Computed values

Co at the fcc Cu Σ9 (114)[1-10] symmetric tilt GB, 1 solute atom per 1.08 nm²; DFT-PBEsol (remark: the same calculation in r2SCAN missed its lab check); solute binding energy at the most stable site relative to a substitutional site in bulk Cu, negative if bound 0.09 eV